First-principles data

gaseous Hf(OMe)4, name: tetramethoxohafnium by CCSD(T)//ωB97X-D3(BJ) (remark: not checked against measurements; the ion is at best metastable) → adiabatic electron affinity (AEA) -0.72 eV, negative-ion vertical detachment energy 1.07 eV
SiC (polytype 3C, space group F-43m, dopant Be, C-site dopant occupancy 3.12%, concentration 1.5×10²¹ cm⁻³), non-SOC calculation, ordered array of charge-neutral dopants, undoped r2SCAN cell parameters, dopant point group -42m by r²SCAN (remark: not checked against measurements; another form is close in energy, and other methods may prefer it; one dopant per cell can't show mixed charge states) → ratio of free-carrier concentration in the host bands to dopant concentration 0.00
monoclinic zirconium dioxide (#14), magnesium substituting for zirconium paired with silicon substituting for zirconium, charge -1, spin 1/2, about C1 symmetry, nucleus: Zr with 7 O at 2.09 to 2.19 Å, 2.09 Å from the atom with the most spin by HSE (remark: this charge is never the stable one; the isotropic part lacks core polarization) → Zr-91 spin-dipolar hyperfine constant A_dip (A∥ = A_iso + 2A_dip) 0.50 MHz
a shorted capacitor of polar (Pca21) Hf0.5Zr0.5O2 (111) between Pt(111) electrodes, 6 cation planes thick, ordered alloy, fcc Pt strained to fit the film, abrupt single-domain model, polarization counted from cubic fluorite, with 1/2 O removed for each outermost cation at its top interface, polarized toward the top interface by TASK on r2SCAN+rVV10 geometries (remark: the same calculation in HSE06 missed its lab check; an electrode reconstructed) → electron Schottky barrier height with polarization pointing away from the interface 2.86 eV, φ_Bn at the interface where P points from the film into the electrode 2.56 eV, p-type Schottky barrier with polarisation pointing away from the interface 2.46 eV, p-type SBH (polarization into the interface) 2.76 eV
gaseous Ta(NtBu)(NH2)2, name: diamido(tert-butylimido)tantalum by G0W0@ωB97X-D3(BJ)//ωB97X-D3(BJ) (remark: not checked against measurements) → binding energy of occupied level 1, counted from the highest, with levels of like energy grouped 6.8 eV, binding energy of occupied level 2, counted from the highest, with levels of like energy grouped 8.6 eV, binding energy of occupied level 3, counted from the highest, with levels of like energy grouped 8.8 eV, binding energy of occupied level 4, counted from the highest, with levels of like energy grouped 9.8 eV, binding energy of occupied level 5, counted from the highest, with levels of like energy grouped 10.2 eV, binding energy of occupied level 6, counted from the highest, with levels of like energy grouped 11.8 eV
amorphous oxide with a metal composition of In:Ga:Zn = 1:3:2, O atom (neighbours Ga at 1.85 Å (which has 4 O), Zn at 1.93 Å (4 O), In at 2.12 Å (4 O); 2.63 Å from the defect) at an O vacancy (charge +2; the missing O was bonded to 2 Ga; nearest metals Ga at 1.6 Å, Ga at 2.7 Å, Zn at 2.8 Å, Ga at 3.1 Å and In at 3.5 Å) by r²SCAN (remark: such values missed their lab check; a learned potential made the glass; includes a lasting rearrangement of the glass) → nuclear quadrupole coupling constant C_Q of ¹⁷O 6.05 MHz, η_Q 0.12
an intermediate of the gas-phase ligand exchange Sc(Me-amd)Cp2 + AlCl3 → ScCp2Cl + Al(Me-amd)Cl2, singlet, with both the old and the new bonds; Me-amd: N,N'-dimethylacetamidinate by ωB97M-V//ωB97X-D3(BJ) (remark: not checked against measurements) → enthalpy minus the summed enthalpies of the isolated reactants, all at 298 K -181.9 kJ/mol
amorphous gallium-zinc oxide (1:1 Ga:Zn), Ga atom (bonded to 4 O; 3.79 Å from the defect) at interstitial H (charge +1; as a hydroxyl; nearest metals Zn at 2.5 Å, Ga at 2.5 Å, Ga at 2.5 Å, Ga at 2.6 Å and Zn at 2.8 Å) by HSE06 on r2SCAN geometries (remark: such values missed their lab check; a learned potential made the glass; includes a lasting rearrangement of the glass; the sign means little, as η is near 1) → ⁷¹Ga QCC (C_Q) 10.3 MHz
the reaction NH3* → NH2* + H* on Ir(111) precovered with 2.9 PF3 per nm², 1.03 nm² cell by rev-vdW-DF2 (remark: not checked against measurements) → energy of reaction with all species adsorbed separately 0.41 eV
gas-phase dissociative ionization e⁻ + As(NEt2)2(OH) → As(NEt2)(OH)⁺ + NEt2 + 2 e⁻ by ωB97M-V//ωB97X-D3(BJ) (remark: not checked against measurements) → thermodynamic threshold (T = 0 K) 8.62 eV
β-Si3N4(0001) with 6.0 NH2/nm² and 6.0 NH/nm², band of the antisymmetric N-H stretch of NH2 bonded to Si (one mode per cell) at the reacting site before the step N-H* + N-Hf(NH2)3* → (N)2Hf(NH2)2* + NH3 (earlier: HfCl4 binds at N-H and loses Cl as HCl, then NH3 replaces the grafted group's Cl with NH2, releasing HCl (three times)), 1.5 nm² supercell by rev-vdW-DF2 (remark: not checked against measurements) → absolute IR intensity A per cell (E-field perpendicular to the surface) 0.4 km/mol
an antiparallel bilayer of Bi2Te3 in AbCaB CbAcB stacking, sites lettered from the bottom, anions in capitals by optB86b-vdW (remark: not checked against measurements) → E_VBM − E_vac (top side) -5.169 eV, CB edge position vs. top vacuum level -4.504 eV
(111)-oriented CoSi2 with a bare surface ending in the atomic planes Si, Co, Si, C atom (bonded to H and 2 C; one of 5 alike) of intact adsorbed aniline, coverage = 0.91/nm2 by r2SCAN ΔSCF on r2SCAN+rVV10 geometries (remark: not checked against measurements) → core-level C 1s binding-energy shift (relative to C bonded to H and 2 C in gaseous aniline, a mean over 5 such atoms, after adding the adsorbate-free surface's work function) -0.16 eV, initial-state part of the C 1s shift (relative to C bonded to H and 2 C in gaseous aniline, a mean over 5 such atoms, after adding the adsorbate-free surface's work function) 1.82 eV, final-state (screening) part of the C 1s shift (relative to C bonded to H and 2 C in gaseous aniline, a mean over 5 such atoms, after adding the adsorbate-free surface's work function) -1.98 eV
amorphous SiO2 surface carrying 4.1 × 10¹⁴ OH/cm², band of the Si-O stretch of O bonded to Hf and Si (mixed with the bend of OH bonded to Si; motion of the slab's own bonds; the lower in wavenumber of 2 such; 2 modes per cell) at the reacting site after the step O-H* + O-Hf(NEtMe)3* → (O)2Hf(NEtMe)2* + HNEtMe (earlier: Hf(NEtMe)4 binds at O-H and loses NEtMe as HNEtMe), 1.5 nm² supercell by GGA-PBEsol (remark: one small patch, and a learned potential made the glass; the product may have lower forms) → mean bond distance of the stretching bonds 1.622 angstrom
zinc-blende gallium phosphide (#216), silicon substituting for gallium paired with silicon substituting for gallium, charge +1, spin 1/2, about C2v symmetry, nucleus: Ga with 4 P at 2.34 to 2.37 Å, 3.86 Å from the atom with the most spin, mean of 2 alike by PBEsol on HSE06 geometries (remark: the isotropic part lacks core polarization) → ⁶⁹Ga isotropic hyperfine coupling 221 MHz, Ga-69 dipolar hyperfine constant A_dip (A∥ = A_iso + 2A_dip) 7.36 MHz
3C-silicon carbide (#216), calcium substituting for carbon, charge state +2, Ca relaxed off-center by r²SCAN → minimum principal value of the onsite force-constant tensor Φ_ii of the calcium atom 5.3 eV/Å², on-site force constant of Ca along the intermediate principal axis 14.6 eV/Å², maximum principal value of the onsite force-constant tensor Φ_ii of the calcium atom 23.0 eV/Å²
Mg+Ge co-substituted rocksalt AlN (cation-site fractions: 8.33% Mg, 8.33% Ge), unstressed, disorder represented by a single Al40Mg4Ge4N48 quasirandom cell by HSE06 on r2SCAN+rVV10 geometries (remark: the same calculation in r2SCAN+rVV10 missed its lab check) → ΔE vs. wurtzite (B4) 308.3 meV per formula unit
amorphous oxide with a metal composition of In:Ga:Zn = 5:1:3, Zn atom (bonded to 5 O; 2.38 Å from the defect) at interstitial H (charge +1; as a hydroxyl; nearest metals Zn at 2.4 Å, Ga at 2.4 Å, In at 2.4 Å, In at 2.5 Å and Zn at 2.6 Å) by LAK on r2SCAN geometries (remark: such values missed their lab check; a learned potential made the glass; the sign means little, as η is near 1) → ⁶⁷Zn NQCC (C_Q) -21.2 MHz
o-hafnia (#29), tungsten substituting for hafnium, charge -3, spin 1/2, about C1 symmetry, nucleus: O with 1 W at 2.03 Å and 3 Hf at 2.04 to 2.86 Å, 2.03 Å from the atom with the most spin by r2SCAN on HSE06 geometries (remark: the electron may be partly the host's own) → net unpaired spin inside the atomic Voronoi polyhedron 0.056 electrons
F-covered monoclinic ZrO2(-111), 18.0 F atoms/nm², reaction Zr* + 4 F* + 3 Zn(C2H5)2(g) → Zr vacancy + ZrF(C2H5)3(g) + 3 ZnF(C2H5)(g) at a top Zr atom (originally bonded to 6 F; already out on the surface, 6.4 Å from its lattice site), reconstructed surface, 1.33 nm² cell by HSE06-D3(BJ)//r2SCAN+rVV10 (remark: r2SCAN+rVV10 missed its lab check on which materials etch; the last uptake includes an O atom's return to its site; the surface has many rebuilt forms, and lower ones may exist; the surface is metastable, as it has a lower form) → ΔE_rxn per atom removed (overall reaction) 6.09 eV
adsorbate-free wurtzite-type ZnO(10-10), O atom (in ClMoO2; bonded to Mo) of reacted MoO2Cl2 (split into ClMoO2 (on O and Zn) and Cl (on Zn)), coverage = 0.75/nm2 by r2SCAN ΔSCF on r2SCAN+rVV10 geometries (remark: not checked against measurements; other products may be lower) → O 1s XPS chemical shift referenced to the O atom bonded to Mo in the free MoO2Cl2 molecule -2.55 eV, O 1s binding-energy shift excluding final-state relaxation, relative to O bound to Mo in gaseous MoO2Cl2 -1.02 eV, final-state contribution to the O 1s core-level shift relative to O bonded to Mo in gas-phase MoO2Cl2 -1.53 eV
amorphous Ga2O3, O atom (bonded to 3 Ga; 2.73 Å from the defect) at an O vacancy (charge 0; the missing O was bonded to 3 Ga; nearest metals Ga at 1.4 Å, Ga at 1.5 Å, Ga at 2.3 Å, Ga at 3.3 Å and Ga at 3.3 Å) by LAK on r2SCAN geometries (remark: such values missed their lab check; a learned potential made the glass) → nuclear quadrupole coupling constant C_Q of ¹⁷O 6.03 MHz
h-boron nitride, aluminum substituting for boron paired with aluminum substituting for boron, at the measured lattice, charge +1, spin 1/2, about C2 symmetry, nucleus: N with 2 B at 1.42 to 1.43 Å and 1 Al at 1.77 Å, 2.63 Å from the atom with the most spin, mean of 2 alike by HSE → ¹⁴N Fermi contact hyperfine constant 10.3 MHz, nitrogen-14 anisotropic hyperfine parameter (A∥ − a)/2 4.87 MHz, ¹⁴N nuclear quadrupole coupling constant -1.41 MHz, quadrupolar asymmetry parameter η_Q 0.13, net unpaired spin inside the atomic Voronoi polyhedron 0.082 electrons, s-orbital spin population in the atom's PAW sphere 0.005 electrons
gas-phase reaction Hf(OMe)3(SH) → Hf(OMe)3 + SH by a collision-limit estimate on PBE0-D3(BJ) (remark: not checked against measurements) → log₁₀ of the upper-bound high-pressure-limit rate coefficient in s⁻¹ at 200 °C -25.2, log₁₀ of the upper-bound high-pressure-limit rate coefficient in s⁻¹ at 300 °C -17.6, log₁₀ of the upper-bound high-pressure-limit rate coefficient in s⁻¹ at 400 °C -12.3
Sr-W co-doped m-Hf0.5Zr0.5O2 (P21/c), 3.12 cat% Sr and 3.12 cat% W, unstressed, disorder represented by a single Hf15Zr15SrWO64 quasirandom cell by r2SCAN+rVV10 (remark: not checked against measurements) → calculated VBM–CBM gap (counting any defect levels) 2.73 eV
the reaction CH3OH* → CH3* + OH* on Ru(10-15) precovered with 1.8 acac per nm², 1.69 nm² cell, acac: acetylacetonate by rev-vdW-DF2 (remark: this method missed its lab check on clean surfaces' barriers; the barrier may be too high, as the path starts above the reactants' lowest state) → reaction barrier measured from the adsorbed reactant 1.95 eV, E_TS − E(separately adsorbed products) 2.97 eV, energy of the activated complex relative to the reactant in the gas phase 0.47 eV
rhombohedral LAO, oxygen divacancy, charge +2, atom: Al with 5 O at 1.80 to 1.87 Å, 2.0 Å from the defect by r²SCAN (remark: the vacancy's electrons may be shared out unevenly) → ground-state partial charge on aluminum from Bader analysis 2.45 e, Δq_Bader(Al) relative to the pristine bulk -0.07 e
trivalent Si center back-bonded to two Si atoms and one O atom near the Si(001)/Al2O3 interface, 0.6 Å into the Si from interface 1, the upper (001) face of Si against Al2O3, total charge 0, reaction: Si• + H2S → Si-SH + H by r²SCAN (remark: one path at one site in one model; the bonds that change differ from those named; the released atom ends up bonded, not free; only one step of a longer route, starting from an intermediate; not checked against measurements) → activation energy of the reverse reaction 0.24 eV
indium gallium zinc oxide (ZnInGaO4) (#160), tantalum substituting for zinc, ordered approximant, net defect charge +3 e, 1×10²⁶ defects/m³, e-ph scattering omitted by r2SCAN + T-matrix and Boltzmann transport (remark: this method missed its lab check on dopants that give free carriers; the defect's scattering is probably a little low; the real, disordered material conducts heat much less well) → mode-averaged phonon-defect scattering rate at 0.5 THz with only the interatomic force constants (IFCs) perturbed 0.058 ns⁻¹, mode-averaged phonon-defect scattering rate at 1 THz with only the interatomic force constants (IFCs) perturbed 1.5 ns⁻¹
Si vacancy near the interface of SiO2 on the (1-100) face of 4H-SiC, 4-fold C-coordinated site in 4H-SiC, 3.7 Å away from interface 1 by HSE (remark: one site in one model; this method missed its lab check) → Fermi contact term of the C-13 hyperfine interaction on the highest-spin-density atom, charge state -3 122.1 MHz
InSb:C (F-43m, N_C = 2.3×10²⁰ cm⁻³, 1.56% of Sb sites), ordered doping with neutral centers, lattice parameters constrained to undoped r2SCAN+rVV10 values, excluding spin-orbit coupling by r²SCAN (remark: not checked against measurements; the doped cell's gap is inverted) → VBM shift upon doping, with host-core alignment 0.004 eV, band-unfolding weight of the VBM state 98 %, atom-projected weight of C at the valence band edge E_V 0.6 %, CBM shift upon doping, with host-core alignment -0.124 eV, retained spectral weight at the conduction band minimum (CBM) 88 %, fraction of the conduction band edge state on carbon 1.8 %
trimolybdenum silicide (Mo3Si) (#223), sodium substituting for silicon by optB86b-vdW on r2SCAN geometries (remark: not checked against measurements) → heat of solution of sodium (references: bulk Na and bulk Si) 4.59 eV